DFT results

r2SCAN+rVV10//rev-vdW-DF2 predicts that the loss of one H atom from adsorbed CH2CHCH2 to the Ru(0001) surface, leaving CH2CCH2* and H* (remark: not checked against measurements) has a surface reaction energy ΔE, each adsorbate in its own cell of -0.10 eV.